{"formula": "perovskite terbium manganite", "case": "at the r2SCAN-D3 optimized geometry", "xc": "hybrid DFT (HSE06)", "remark": "on the structure from r²SCAN+D3, of the electrons alone, at long wavelengths", "optical index n": 2.22, "linear birefringence": 0.0929}
{"formula": "BiMg2VO6", "sg": "No. 62", "xc": "B3LYP", "remark": "of the electrons alone, at long wavelengths", "optical index n": 1.88, "linear birefringence": 0.153}
{"formula": "KI (potassium iodide)", "sg": "No. 225", "xc": "r2SCAN0", "remark": "of the electrons alone, at long wavelengths", "optical index n": 1.63, "linear birefringence": 0.000, "experimental value": "refractive index 1.6581 (at 656 nm, 298 K)"}
{"formula": "trirutile nickel tantalate", "xc": "PBE+D3", "remark": "of the electrons alone, at long wavelengths", "optical index n": 2.58, "linear birefringence": 0.0624}